{"formula": "surface reaction CO(ads) → C(ads) + O(ads) on Co/Si-terminated CoSi(100) with 3.4 CO per nm² coadsorbed", "case": "1.17 nm² surface supercell", "xc": "optB88-vdW//rev-vdW-DF2", "remark": "not checked against measurements; the surface itself rearranges", "reaction energy with each species adsorbed separately [eV]": 1.34}
{"formula": "*HCOOH → *CHOH + *O over Pt(111)", "xc": "optB88-vdW//rev-vdW-DF2", "remark": "not checked against measurements", "reaction energy with each species adsorbed separately [eV]": 0.78}